Simulation summary

hexagonal intermetallic U₃Ru₄Al₁₂ [P6₃/mmc] by r2SCAN -> net magnetic moment μ 0.00 Bohr magnetons per atom
Fe2InI8 [Cm] by r2SCAN+U+rVV10 -> net magnetic moment μ 0.00 Bohr magnetons per atom
CrIrF6 [R-3] by r2SCAN+U -> net magnetic moment μ 0.38 Bohr magnetons per atom
SrFe2O4 [P21/c] by r2SCAN+U -> net magnetic moment μ 0.00 Bohr magnetons per atom
tetragonal europium copper germanide EuCu₂Ge₂ [I4/mmm] by r2SCAN -> net magnetic moment μ 0.00 Bohr magnetons per atom
tetragonal intermetallic Mn₆RuIr [P4/m] by r2SCAN -> net magnetic moment μ 0.00 Bohr magnetons per atom
orthorhombic Am₂Cs₅S₄ICl₈ [Immm] by r2SCAN+rVV10 -> net magnetic moment μ 0.00 Bohr magnetons per atom
tetragonal WRb₂Br₂F₄ [I4/mmm] by r2SCAN+U+rVV10 -> net magnetic moment μ 0.00 Bohr magnetons per atom
cubic intermetallic Nb₆GaSn [Pm3̄] by r2SCAN -> net magnetic moment μ 0.21 Bohr magnetons per atom
trigonal C₆H₁₈Cl₂N₁₈NiO₄ [P3] by r2SCAN+rVV10 -> net magnetic moment μ 0.04 Bohr magnetons per atom
hexagonal lanthanum germanide La₇Ge₃ [P6₃mc] by r2SCAN -> net magnetic moment μ 0.00 Bohr magnetons per atom
monoclinic chromium tantalum selenide Cr₂TaSe₆ [C2/m] by r2SCAN+rVV10 -> net magnetic moment μ 0.59 Bohr magnetons per atom
Sc2Te [I4/mmm] by r2SCAN -> net magnetic moment μ 0.00 Bohr magnetons per atom
La2CrO2Se2 [P-1] by r2SCAN -> net magnetic moment μ 0.00 Bohr magnetons per atom
Ag2RhBr6 [P-31m] by r2SCAN+rVV10 -> net magnetic moment μ 0.10 Bohr magnetons per atom
orthorhombic copper palladium oxide CuPd₃O₆ [Cmmm] by r2SCAN -> net magnetic moment μ 0.00 Bohr magnetons per atom
RbPuH2Cl8 [P-1] by r2SCAN+rVV10 -> net magnetic moment μ 0.25 Bohr magnetons per atom
Y5Zn2Sn [I4/mcm] by r2SCAN -> net magnetic moment μ 0.00 Bohr magnetons per atom
tetragonal plutonium ruthenium silicide PuRu₂Si₂ [I4/mmm] by r2SCAN -> net magnetic moment μ 0.00 Bohr magnetons per atom
orthorhombic intermetallic Pd₁₄CuBi [Amm2] by r2SCAN -> net magnetic moment μ 0.16 Bohr magnetons per atom
BaGdSi4N7 [P63mc] by r2SCAN -> net magnetic moment μ 0.54 Bohr magnetons per atom
orthorhombic intermetallic NiRhPd [Pmm2] by r2SCAN -> net magnetic moment μ 0.64 Bohr magnetons per atom
rhombohedral sodium iron rhenium oxide Na₂FeReO₆ [R3̄] by r2SCAN+U -> net magnetic moment μ 0.00 Bohr magnetons per atom
cubic barium gadolinium oxide BaGd₂O₄ [Fd3̄m] by r2SCAN -> net magnetic moment μ 0.00 Bohr magnetons per atom
triclinic thallium copper tin chloride TlCu₂SnCl₈ [P1̄] by r2SCAN+rVV10 -> net magnetic moment μ 0.00 Bohr magnetons per atom
monoclinic intermetallic Cr₇Al₄₅ [C2/m] by r2SCAN -> net magnetic moment μ 0.00 Bohr magnetons per atom
monoclinic VZnP₂O₇ [P2₁/c] by r2SCAN+U -> net magnetic moment μ 0.00 Bohr magnetons per atom
monoclinic potassium strontium osmium oxide K₃Sr₂OsO₆ [C2/m] by r2SCAN -> net magnetic moment μ 0.00 Bohr magnetons per atom
tetragonal titanium bismuth antimonide Ti₄BiSb [I4mm] by r2SCAN -> net magnetic moment μ 0.30 Bohr magnetons per atom
orthorhombic intermetallic Sr₅Co [Pnma] by r2SCAN -> net magnetic moment μ 0.00 Bohr magnetons per atom
Ti2VAuN [P4/mmm] by r2SCAN -> net magnetic moment μ 0.00 Bohr magnetons per atom
PuSeBr [Pmmn] by r2SCAN+rVV10 -> net magnetic moment μ 0.00 Bohr magnetons per atom